In3GaSb2P2 (space group No. 35), external pressure of 1 GPa | PET-OMAD-S (machine-learned potential) | V/N 27.7 Å³/atom